formula & symmetry & functional & shear modulus G [GPa] & elastic modulus (E) [GPa] \\
\hline
sodium hexafluoroantimonate(V) & Fm-3m & r2SCAN+rVV10 & 11 & 30 \\
indium gallium zinc oxide & Cmcm & r2SCAN meta-GGA & 61 & 164 \\
LuCrO4 & I4_1/amd & r2SCAN+U & 55 & 148 \\
rubidium tetratitanate & C2/m & r2SCAN+U & 37 & 95 \\
ordered Hf0.5Zr0.5 & P-6m2 & r2SCAN meta-GGA & 53 & 135 \\
YRhIn & P-62m & r2SCAN meta-GGA & 33 & 89 \\
SrTeO4 & Pbcn & r2SCAN meta-GGA & 27 & 73 \\
CsGaTe2 & C2/c & r2SCAN+rVV10 & 6 & 17 \\